We ran r²SCAN+U on LiPuO2 (#14) and found that its absolute value of the spin moment μS at the Pu site (SOC included) is 4.15 μB.

We ran r²SCAN+U on NpO3 (#140) and found that its absolute value of the spin moment μS at the Np site (SOC included) is 0.88 μB.

We ran r²SCAN+U on YPu2F11 (#72) and found that its absolute value of the spin moment μS at the Pu site (SOC included) is 3.35 μB.

When Li2Tl2NiF6 (#166) is calculated with r²SCAN+U, the absolute value of the spin moment μS at the Ni site (SOC included) is 1.76 μB.

When Hf3VFe4 (#123) is calculated with r2SCAN, the absolute value of the spin moment μS at the Hf site (SOC included) is 0.33 μB, the absolute value of the spin moment μS at the V site (SOC included) is 1.68 μB and the net spin magnetisation including spin-orbit coupling is 2.50 μB per formula unit.

We ran r2SCAN on RbKHgF6 (#156) and found that its absolute value of the spin moment μS at the Hg site (SOC included) is 0.57 μB and its absolute value of the spin moment μS at the F site (SOC included) is 0.23 μB.

When RaCoF6 (#12) is calculated with r²SCAN+U, the absolute value of the spin moment μS at the Co site (SOC included) is 0.90 μB.

When TaNbMnB4 (Imm2) is calculated with r2SCAN, the absolute value of the spin moment μS at the Mn site (SOC included) is 2.63 μB and the net spin magnetisation including spin-orbit coupling is 2.55 μB per formula unit.

When K3Sr2UO6 (#12) is calculated with r²SCAN+U, the absolute value of the spin moment μS at the U site (SOC included) is 0.85 μB and the net spin magnetisation including spin-orbit coupling is 0.94 μB per formula unit.

We ran r²SCAN+U on Cs3Mg2PuBr9 (#164) and found that its absolute value of the spin moment μS at the Pu site (SOC included) is 5.38 μB and its net spin magnetisation including spin-orbit coupling is 5.87 μB per formula unit.

When RbTl2USe4 (P2/m) is calculated with r²SCAN+rVV10, the absolute value of the spin moment μS at the U site (SOC included) is 1.29 μB.

When Mg2MnSbO6 (#11) is calculated with r²SCAN+U, the absolute value of the spin moment μS at the Mn site (SOC included) is 3.36 μB.

We ran r²SCAN+rVV10 on K4Y3NpSe8 (#166) and found that its absolute value of the spin moment μS at the Np site (SOC included) is 3.58 μB.

When PtAlRhO6 (#163) is calculated with r2SCAN, the absolute value of the spin moment μS at the Pt site (SOC included) is 0.15 μB, the absolute value of the spin moment μS at the Rh site (SOC included) is 0.51 μB, the absolute value of the spin moment μS at the O site (SOC included) is 0.17 μB and the net spin magnetisation including spin-orbit coupling is 1.91 μB per formula unit.

We ran r²SCAN+rVV10 on Ta(O2)F5 (Imm2) and found that its absolute value of the spin moment μS at the O site (SOC included) is 0.57 μB.

When Sr5Au2Zn (I4/mcm) is calculated with r2SCAN, the absolute value of the spin moment μS at the Zn site (SOC included) is 0.23 μB and the net spin magnetisation including spin-orbit coupling is 0.13 μB per formula unit.